Simulation summary

NaInSn2 (P212121) was studied in r2SCAN+rVV10, where its volume equals 29 Å³/atom. Ag2CdAlTe4 (I-42m) (no spin) was studied in r2SCAN+rVV10, where its volume equals 31 Å³/atom. Within DFT (r2SCAN), Ag2CdSiSe4 (Pmn21) is found to have a volume of 26 Å³/atom. monoclinic TmGaS3 (P2_1/m) was studied in HSE06+D3, where its volume equals 23 Å³/atom. Ti2VC2 (C2/m) was studied in DFT (r2SCAN), where its volume equals 12 Å³/atom. Within DFT (r2SCAN), monoclinic Ti8C3N2 (C2/m) is found to have a volume of 12 Å³/atom. cubic ScIr7 (Fm-3m) was studied in DFT (r2SCAN), where its volume equals 15 Å³/atom. orthorhombic CaPdCu (Pnma) was studied in DFT (r2SCAN), where its volume equals 19 Å³/atom. trigonal MnSnTeO6 (P321) was studied in r2SCAN+U, where its volume equals 12 Å³/atom. orthorhombic GdCoAl5 (Cmcm) was studied in r2SCAN+rVV10, where its volume equals 18 Å³/atom. orthorhombic Sc6Ni2Pd (Immm) was studied in DFT (r2SCAN), where its volume equals 19 Å³/atom. Within PBE0, trigonal K8Li8Pb7SnF48 (P312) is found to have a volume of 17 Å³/atom.